{"compound": "bare W(110) slab", "system": "H2 adsorbed on a full inhibitor layer of 1,3-dimethylimidazol-2-ylidene (bound by IMe → C5H7N2* + ½ H2; 3.4 per nm²), surface cell area 1.48 nm²", "method": "rev-vdW-DF2//r²SCAN+rVV10", "remark": "r2SCAN+rVV10 missed its lab check on layers' densities and losses", "energy of molecular adsorption, with negative values meaning bound [eV]": -0.05}
{"compound": "F-terminated amorphous Al2O3 (7.2 F nm⁻²)", "system": "reaction F* + Hf(MeCp)2Me(OMe) → OMe* + Hf(MeCp)2MeF (Hf(MeCp)2Me(OMe) = methoxo(methyl)bis(methylcyclopentadienyl)hafnium), surface cell area 2.22 nm²", "method": "optB88-vdW//r²SCAN+rVV10", "remark": "not checked against measurements; one patch of a glass that a learned potential made; the slab has a lower form", "energy of the adsorbed products relative to the separated reactants [eV]": -1.43, "ΔE_rxn (separated reactants → separated products) [eV]": -0.06, "by-product desorption energy [eV]": 1.37}
{"compound": "bare Ru(0001) slab", "system": "reaction [C7H5O2]* + Ru(EtCp)2 → EtCp* + [C7H5O2]Ru(EtCp)* (Ru(EtCp)2 = bis(ethylcyclopentadienyl)ruthenium) at a full inhibitor layer of benzoic acid (bound by PhCOOH → C7H5O2* + ½ H2; 1.9 per nm²), surface cell area 1.57 nm²", "method": "rev-vdW-DF2//r²SCAN+rVV10", "remark": "not checked against measurements; from a constrained structure, not a true saddle; its electronic state is in doubt", "energy of the transition state with respect to the separated reactants [eV]": 3.74, "activation energy from the adsorbed state [eV]": 4.57}
{"compound": "amorphous HfO2 film surface with an areal OH density of 6.7/nm²", "system": "reaction [C6H6N]* + HfCpCl3 → Cl* + [C6H6N]Hf(C5H5)Cl2 (HfCpCl3 = trichloro(cyclopentadienyl)hafnium) at a full inhibitor layer of aniline (bound by aniline + OH* → C6H6N* + H2O; 4.2 per nm²), A = 1.19 nm², P = 10 Pa", "method": "transition-state theory on optB88-vdW//r²SCAN+rVV10", "remark": "not checked against measurements; one patch of a glass that a learned potential made; with estimated vibrations", "log10 of the net rate per site in s⁻¹ at 150 °C, for this reaction in the absence of competing ones": -10.6, "log10 of the net rate per site in s⁻¹ at 250 °C, for this reaction in the absence of competing ones": -9.1, "log10 of the net rate per site in s⁻¹ at 350 °C, for this reaction in the absence of competing ones": -8.1}
{"compound": "clean TiN(100)", "system": "reaction Mo(CO)6 → Mo(CO)5* + CO* at a full inhibitor layer of aniline (bound by aniline → C6H6N* + ½ H2; 4.5 per nm²), surface cell area 1.78 nm²", "method": "rev-vdW-DF2//r²SCAN+rVV10", "remark": "not checked against measurements; from a constrained structure, not a true saddle; the inhibitors move aside, over an unknown barrier", "energy of the transition state with respect to the separated reactants [eV]": 4.27, "activation energy from the adsorbed state [eV]": 4.51, "ΔE_TS, inhibited minus uninhibited surface, each at its best site [eV]": 4.84}
{"compound": "La2O3(0001) (hexagonal, hydroxylated, 10.0 OH/nm²)", "system": "reaction Ru(tmm)(CO)3 → Ru(tmm)(CO)2* + CO (Ru(tmm)(CO)3 = tricarbonyl(trimethylenemethane)ruthenium) at a full inhibitor layer of butanethiol (bound by BuSH + OH* → C4H9S* + H2O; 5.8 per nm²), surface cell area 1.20 nm²", "method": "optB88-vdW//r²SCAN+rVV10", "remark": "not checked against measurements; from a constrained structure, not a true saddle; the slab has a lower form; the surface has many forms, and lower ones may exist", "energy of the transition state with respect to the separated reactants [eV]": 7.92, "activation energy from the adsorbed state [eV]": 8.40, "ΔE_TS, inhibited minus uninhibited surface, each at its best site [eV]": 7.27}
{"compound": "bare Cu(111) slab", "system": "tricarbonyl(trimethylenemethane)ruthenium adsorbed on a full inhibitor layer of p-toluidine (bound by toluidine → C7H8N* + ½ H2; 4.0 per nm²), surface cell area 1.48 nm²", "method": "rev-vdW-DF2//r²SCAN+rVV10", "remark": "not checked against measurements", "energy of molecular adsorption, with negative values meaning bound [eV]": -0.36}
{"compound": "amorphous SiO2 film surface with an areal OH density of 4.1/nm²", "system": "dicarbonyl(cyclopentadienyl)(ethyl)ruthenium adsorbed on a full inhibitor layer of acetic acid (bound by AcOH + OH* → C2H3O2* + H2O; 3.4 per nm²), surface cell area 1.45 nm²", "method": "HSE06-D3(BJ)//r²SCAN+rVV10", "remark": "not checked against measurements; one patch of a glass that a learned potential made; the slab has a lower form", "energy of molecular adsorption, with negative values meaning bound [eV]": -0.75}
{"compound": "β-Si3N4(0001) surface terminated with 6.0 OH nm⁻² and 6.0 NH nm⁻²", "system": "reaction O-H* + Mo(PhEt)2 → O-Mo(PhEt)(PhEt·H)* (Mo(PhEt)2 = bis(ethylbenzene)molybdenum), A = 1.50 nm², P = 10 Pa", "method": "transition-state theory on optB88-vdW//r²SCAN+rVV10", "remark": "r2SCAN+rVV10 missed its lab check on sticking probabilities; a lower path may exist; the slab has a lower form", "Arrhenius parameter E_a for the rate constant from the adsorbed state at 250 °C [eV]": 1.39, "log10(k/s⁻¹) from the adsorbed state at 250 °C": -0.6, "log k_b (base 10, backward reaction, s⁻¹) at 250 °C": 5.4, "log10 of the site-normalized forward reaction rate in s⁻¹ at 250 °C, treating the reaction as irreversible": -5.2}
{"compound": "Mo(110) + (2×1)-O(3-fold hollow) at θ = 1/2", "system": "MoCl5 adsorbed on a full inhibitor layer of (dimethylamino)trimethylsilane (bound by SiMe3(NMe2) → SiC3H9* + C2H6N*; 1.1 per nm²), less one molecule per cell,, A = 1.82 nm², P = 10 Pa", "method": "transition-state theory on r²SCAN+rVV10", "remark": "not checked against measurements; with estimated vibrations", "log10(equilibrium coverage) of the molecularly adsorbed species at 400 °C, as a fraction of sites and with reactions neglected": 0.0}
{"compound": "disordered RuO2 on Ru(0001) with an OH density of 3.8 nm⁻² (ruthenium native-oxide model)", "system": "reaction [C4H11O3P]* + Ru(tmm)(CO)3 → [C4H11O3P]Ru(tmm)(CO)2* + CO (Ru(tmm)(CO)3 = tricarbonyl(trimethylenemethane)ruthenium) at a full inhibitor layer of butylphosphonic acid (bound by BuPO3H2 + OH* → PC4H10O3* + H2O; 3.8 per nm²), less one molecule per cell,, surface cell area 1.57 nm²", "method": "rev-vdW-DF2//r²SCAN+rVV10", "remark": "not checked against measurements; an unconfirmed saddle; its electronic state is in doubt; one patch of a glass that a learned potential made; the reference layer relaxed to a lower form", "energy of the transition state with respect to the separated reactants [eV]": 1.39, "activation energy from the adsorbed state [eV]": 1.89}